## ordered Hg0.75Mg0.25Se0.5Te0.5 (R3m, No. 160)
PET-OMat-S (machine-learned potential) results
E_f: -0.39 eV/atom

## ZnNiCoZr (F222, No. 22)
PET-OMat-S (machine-learned potential) results
remark: doubtful: it relaxed to a cell whose proportions differ from the given one's by over 8%
wavenumber of the lowest-lying optical phonon at the Brillouin zone centre (negative if imaginary): 154.9 cm⁻¹

## CuSr2Sb (Fm-3m, No. 225)
PET-OMat-S (machine-learned potential) results
E_f: -0.55 eV/atom

## MoCr4N3 (P6_3/mmc, No. 194)
MACE-MPA-0 (machine-learned potential) results
E_f: -0.31 eV/atom

## Sn2Ge5Te7 (R-3m, No. 166), -1% uniaxial deformation along [0001]
GGA-PBEsol results
remark: doubtful: the gap is so narrow that the bands may be crossed or inverted
theoretical band gap: 0.05 eV

## GaCu2CoSc4 (R-3m, No. 166)
OFR2 results
remark: doubtful: it includes the strain energy of another functional's geometry
E_f: -0.39 eV/atom

## Mo2V3 (R-3m, No. 166), uniaxially strained by +3% along [11-20], zero transverse strain
r²SCAN results
average nearest-neighbour interatomic distance: 2.599 Å
shortest V–neighbor distance in the first coordination shell: 2.594 Å
longest center-to-vertex distance in the V coordination polyhedron: 3.103 Å

## CrTiHf2N4 (Pmm2, No. 25)
GGA-PBEsol results
lattice parameter a: 3.086 Å
unit-cell edge length b: 4.394 Å
unit cell dimension c: 6.078 Å
crystal density: 10.33 g/cc
average nearest-neighbour interatomic distance: 2.124 Å
shortest N–neighbor distance in the first coordination shell: 2.062 Å